Simulation summary

We ran transition-state theory on rev-vdW-DF2//r²SCAN+rVV10 on the reaction O-H* + MoO2(acac)2 → O-MoO2(acac)* + Hacac (MoO2(acac)2 = bis(acetylacetonato)dioxomolybdenum) on TiN(111), with a full layer of O in the places of the next N, and H on one O in three (1.62 nm² cell, gas at 10 Pa) (remark: this method missed its lab check on sticking probabilities; a structure isn't fully relaxed; includes a rearrangement of the surface; other bonds change too; the path was followed in a higher electronic state) and found that its Arrhenius activation energy of the reaction from the adsorbed state (250 °C) is 1.42 eV and its log10 of the rate constant of the reaction from the adsorbed state in s⁻¹ (250 °C) is -0.7.

When the reaction HfCl4 → HfCl3* + Cl* at a full inhibitor layer of butanoic acid (bound by nPrCOOH + OH* → C4H7O2* + H2O; 5.0 per nm²) on amorphous HfO₂ surface with an OH density of 6.7 nm⁻² (1.19 nm² supercell, gas pressure 10 Pa) is calculated with transition-state theory on ωB97M-V//r²SCAN+rVV10 (remark: not checked against measurements; from a constrained structure, not a true saddle; one patch of a glass that a learned potential made; the inhibitors move aside, over an unknown barrier; the top may be a constrained point on the way into the layer; the top of the way in, as none of the reaction's own was located; with estimated vibrations), the Arrhenius activation energy of the reaction from the adsorbed state (250 °C) is 0.67 eV, the log10 of the rate constant of the reaction from the adsorbed state in s⁻¹ (250 °C) is 5.0 and the log10 of the forward rate per site in s⁻¹, ignoring the reverse reaction (250 °C) is -3.3.

When the reaction O-H* + Si(OH)(OtBu)3 → O-Si(OH)(OtBu)2* + tBuOH (Si(OH)(OtBu)3 = tris(tert-butoxy)(hydroxy)silane) at a full inhibitor layer of (dimethylamino)trimethylsilane (bound by SiMe3(NMe2) + H* → SiC3H9* + C2H7N; 0.7 per nm²) on methylated amorphous SiO₂ with 2.8 Si-CH₃/nm² and 1.4 OH/nm² (model of SiOCH) (1.45 nm² supercell, gas pressure 10 Pa) is calculated with transition-state theory on r²SCAN+rVV10 (remark: not checked against measurements; one patch of a glass that a learned potential made; the slab may have a lower form; with estimated vibrations), the log10 of the prefactor of the reaction from the adsorbed state in s⁻¹ (250 °C) is 11.5 and the log10 of the rate constant of the reaction from the adsorbed state in s⁻¹ (250 °C) is -7.7.

When Si(NCO)4 adsorbed on bare Cu(111) surface (slab cell with a surface area of 0.88 nm²) is calculated with RPBE//r²SCAN+rVV10 (remark: not checked against measurements), the molecular adsorption energy (negative if bound) is 0.54 eV.

We ran optB88-vdW//r²SCAN+rVV10 on the reaction Ru(acac)3 → C15H20O6Ru* + H* (by C-H scission; Ru(acac)3 = tris(acetylacetonato)ruthenium) at a full inhibitor layer of butanethiol (bound by BuSH → C4H9S* + ½ H2; 5.7 per nm²), less one molecule per cell, on bare Ru(0001) (1.57 nm² cell) (remark: not checked against measurements; a product has no bond to the surface, and might desorb) and found that its reaction energy (from the separated reactants to the adsorbed products) is -0.47 eV.

We ran transition-state theory on r²SCAN+rVV10 on the reaction [C6H5FN]* + MoCl5 → Cl* + [C6H5FN]MoCl4* at a full inhibitor layer of FC6H4NH2 (bound by FC6H4NH2 → C6H5NF* + ½ H2; 2.7 per nm²) on bare W(110) surface (1.48 nm² supercell, gas pressure 10 Pa) (remark: not checked against measurements; each molecule is taken to wait as the bound ion; from a constrained structure, not a true saddle; the adsorbed precursor is ionized, so this holds only at about one per cell; the product can fall back, so it assumes a further step that takes 1 s; with estimated vibrations) and found that its log10 of the net rate per site in s⁻¹, ignoring competing reactions (250 °C) is 0.6, its log10 of the net rate per site in s⁻¹, ignoring competing reactions (400 °C) is -0.3 and its log10 of the net rate per site in s⁻¹, ignoring competing reactions (550 °C) is -2.8.